Computed values

| Formula | Space group | System | Theory | Remark | Result |
|---|---|---|---|---|---|
| CHC adsorbed on Al/Co-terminated CoAl(110) | - | 0.91 nm² cell | rev-vdW-DF2 | - | surface work function at 6.6 adsorbates/nm² 3.97 eV; mean Bader partial charge summed over each adsorbate, at 6.6 adsorbates per square nanometer -1.26 e; surface work function at 7.7 adsorbates/nm² 3.97 eV; mean Bader partial charge summed over each adsorbate, at 7.7 adsorbates per square nanometer -1.18 e; surface work function at 8.8 adsorbates/nm² 3.77 eV; mean Bader partial charge summed over each adsorbate, at 8.8 adsorbates per square nanometer -1.12 e |
| a bilayer of PtSSe (S-Pt-Se from the bottom) on H-MoTe2 sliding from AbA BaC to AbA CbA stacking | - | sites lettered from the bottom, anions in capitals, strained to a common lattice | r2SCAN+rVV10 | not checked against measurements | lattice parameter 3.571 angstrom; biaxial strain of the H-MoTe2 layer 0.99 %; biaxial strain of the PtSSe (S-Pt-Se from the bottom) layer -0.98 %; magnitude of the electrostatic potential step across a lone PtSSe layer on this lattice 0.736 V; electrostatic potential step change (top − bottom, in vacuum) -87.0 mV; switchable 2D polarization (half the absolute change in out-of-plane dipole moment per unit area) 0.385 pC/m |
| hydroxylated anatase TiO2(001), with 4.7 terminal OH per nm² | - | reaction O-H* + O-Ti(NMe2)3* → (O)2Ti(NMe2)2* + HNMe2 (later ligand exchange; following O-H* + Ti(NMe2)4 → O-Ti(NMe2)3* + HNMe2; the grafted Ti is bonded to one O of the surface), 1.28 nm² cell | r2SCAN+rVV10 | not checked against measurements | ΔEr at the best site identified, products at infinite separation -0.16 eV |
| bixbyite indium oxide | No. 206 | Si incorporated on the O sublattice | r2SCAN with HSE06 band edges | a further charge may be stable | most positive stable charge state 6 e; lowest stable charge state q 3 e |
| Co(CO)₃(ads) → Co(CO)₂(ads) + CO(ads) on CoSi₂(111) with Si termination | - | - | RPBE//rev-vdW-DF2 | this method puts whole depositions too far uphill | reaction energy at infinite separation of the adsorbed species -1.00 eV |
| Ru interstitial in a-Cu₅₀Ta₅₀ | - | relaxed from the largest voids, mean over sites | RPBE on r2SCAN geometries | not checked against measurements; a learned potential made the glass | solution energy with bulk ruthenium as the reference state 0.17 eV |
| amorphous Ga₂O₃ (a-Ga₂O₃) | - | O atom (bonded to 4 Ga; to 3 Ga without the defect; 3.13 Å from the defect) at an O vacancy holding two H (charge 0; as two H on metals; the missing O was bonded to 3 Ga; nearest metals Ga at 1.8 Å, Ga at 1.8 Å, Ga at 2.5 Å, Ga at 3.1 Å and Ga at 3.5 Å) | LAK on r2SCAN geometries | such values missed their lab check; a learned potential made the glass; the sign means little, as η is near 1 | C_Q (e²qQ/h) of ¹⁷O -2.20 MHz |
| Dy2O3 | Ia-3 | As on O's site | G0W0 from r2SCAN + r2SCAN relaxation energies | an unsure finite-size correction; the host's gap may be too narrow; not converged with the cell's size; not checked against measurements; 4f levels left out | (5+/3+) CTL above the VBM 1.96 eV; (3+/+) CTL above the VBM 2.20 eV |
| surface reaction CCN(a) → CN(a) + C(a) over Al-terminated CuAl₂(001) (θ phase) | - | - | optB88-vdW//rev-vdW-DF2 | the same calculation in rev-vdW-DF2 missed its lab check; the surface itself rearranges | activation barrier relative to the adsorbed reactant 1.95 eV |
| bulk Al2O3 | R-3c | etch reaction 1/2 Al2O3(s) + 3 CH3OH(g) → Al(OCH3)3(g) + 1.5 H2O(g) | ωB97M-V//r2SCAN+rVV10 | only r2SCAN+rVV10 has a lab check's verdict | overall ΔE per removed atom 2.47 eV |
| H₂S adsorbed on monolayer WSe₂ (freestanding) | - | coverage 0.66 per nm², intact | HSE06-D3//r2SCAN+rVV10 | not checked against measurements | ΔE_ads (negative means binding) -0.27 eV |
| aqueous conversion of [Ru(C2H7O7P2)(H2O)5]²⁺ (octahedral, doublet, ligand bound by 1 phosphoryl O, protonated at alcohol O and phosphoryl O ×3) to [Ru(C2H7O7P2)(H2O)4]²⁺ (octahedral, doublet, ligand bound by 2 phosphoryl O, protonated at alcohol O and phosphoryl O ×3) | - | balanced by liquid water; ligand, in any protonation state: 1-hydroxyethane-1,1-diphosphonate | LC-ωPBE-D3(BJ)/SMD//B3LYP-D4 with no outer waters | not checked against measurements | standard free energy change ΔG° at 25 °C -8.2 kJ mol⁻¹ |
| the aqueous cleavage of the Si-O bond of Si(OSiH3)F2-OSiH3 (a cluster model of SiO2) by water | - | 3 further explicit waters, in pure water, associative path | DLPNO-CCSD(T)/CBS//B3LYP-D4 plus ωB97M-V/SMD solvation | this method missed its lab check | free energy of the pre-reaction complex with respect to the isolated reactants at 25 °C 27.6 kJ mol⁻¹; Gibbs free energy of the first transition state (Si-O bond formation) relative to the separated reactants at 25 °C 48.4 kJ mol⁻¹; Gibbs energy change from the separated reactants to the first intermediate (adduct) at 25 °C 34.6 kJ mol⁻¹; Gibbs free energy change from the separated reactants to the second intermediate, an adduct, at 25 °C 48.2 kJ mol⁻¹; free energy of the H-transfer transition state TS3 relative to the isolated reactants at 25 °C 56.7 kJ mol⁻¹; Gibbs free energy of the third intermediate (adduct) relative to the separated reactants at 25 °C 52.5 kJ mol⁻¹ |
| gas-phase reaction Ir(guan)3 → Ir(guan)2 + guan | - | guan: N,N'-diisopropyl-2-dimethylamidoguanidinato | PBE0-D3(BJ) | not checked against measurements | BDE at 298 K 273.7 kJ mol⁻¹; entropy change of the reaction at 298 K and 1 bar 281 J/(mol K) |
| V_O in low-density a-InGaZnO₄ (4.75 g/cm³) | - | 168-atom sample no. 8, Fermi level at the conduction band minimum, against ½O2 | HSE06 (relaxed in HSE06) | a learned potential made the glass; not checked against measurements; corrected for the glass's own relaxation | minimum formation energy among the sites for charge +2 2.74 eV |
| wurtzite Al₀.₆₇Sc₀.₃₃N with hafnium substituted on 12.5% of cation sites and a compensating cation-vacancy concentration of 4.17% of cation sites | - | stress-free, one quasi-random Al24Sc16Hf6N48 cell, single domain | r2SCAN+rVV10 | functionals disagree widely | clamped-ion contribution to the piezoelectric constant e33 -0.29 C/m²; ionic contribution to the piezoelectric coefficient e33 3.71 C/m² |
| tetragonal PbTiO3 | P4mm | interstitial Zn | DD-RSH-CAM | a lower state may be missing; a further charge may be stable; this method missed its lab check | most positive stable charge state 2 e; lowest stable charge state q 0.00 e |
| F adsorbed on clean InP(110), coverage 8.2 nm⁻² | - | removal of one surface atom as PF3(g), 1.47 nm² cell | r2SCAN+rVV10 | not checked against measurements; a rebuilt layer, which a real surface needn't reach; an upper bound | E_rem, lowest value among the sites found, any ligands sourced from the surface 1.60 eV |
| reaction Ir(EtCp)(chd)(g) + 9/2 CH3CH2OH(g) → Ir(s) + 9/2 CH3CHO(g) + 13/2 C2H4(g) | - | chd: 1,3-cyclohexadiene | optB88-vdW//rev-vdW-DF2 | this method missed its lab check, putting depositions too far uphill | electronic contribution to the reaction energy 4.64 eV; reaction free energy ΔG(T = 200 °C, pi = 1 bar for each gas) -0.78 eV; reaction free energy ΔG(T = 300 °C, pi = 1 bar for each gas) -1.75 eV; reaction free energy ΔG(T = 400 °C, pi = 1 bar for each gas) -2.71 eV |
| the gas-phase dissociative ionization e⁻ + n-C3F7I → CF3CF2CFI + F⁺ + 2 e⁻ | - | parent molecule: heptafluoro-1-iodopropane | r2SCAN-D4//ωB97X-D3(BJ) | - | thermochemical threshold at 0 K 22.21 eV |
| diamond (carbon) | - | As at an interstitial site | DD-RSH-CAM | a lower state may be missing; a further charge may be stable; this method missed its lab check | most positive stable charge state 1 e; lowest stable charge state q 0.00 e |
| In-Ga-Zn oxide (amorphous, 1:3:6 metal atomic ratio) | - | Zn atom (neighbours O at 1.98, 2.00 and 2.05 Å; H at 1.62 Å; nearest metal Zn at 3.00 Å; 1.62 Å from the defect) at an O vacancy holding one H (charge -1; as H on metal; the missing O was bonded to 1 Ga and 2 Zn; nearest metals Ga at 1.5 Å, Zn at 1.7 Å, Zn at 1.8 Å, Zn at 2.7 Å and Ga at 3.3 Å) | r2SCAN | such values missed their lab check; a learned potential made the glass; metals trap two of the electrons, and in HSE06 such forms are almost never as stable as charge +1 | C_Q (e²qQ/h) of ⁶⁷Zn 17.8 MHz; asymmetry ηQ of the quadrupole coupling tensor 0.45 |
| interstitial O near the interface of amorphous HfO2 on amorphous InGaZn4O7 | - | 2.8 Å into the amorphous InGaZn4O7 from interface 1, bonded to 1 In + 1 O + 1 Zn at charge +1, bonded to 1 Ga + 3 Zn at charge -2, Fermi level at the VBM of amorphous InGaZn4O7, against O2 molecules | r2SCAN | one site in one model; the defect moves or rebonds away from this site; its depth differs with its charge; not checked against measurements | formation energy for a defect charge of -1 1.84 eV |
| wurtzite ZnO with Mg on 50% of the cation sites, with the dopants filling whole columns along c | - | stress-free, Zn24Mg24O48 cell, single domain | r2SCAN+rVV10 | not checked against measurements | C11 207 GPa; C12 119 GPa; C13 106 GPa; C33 184 GPa; C44 46 GPa |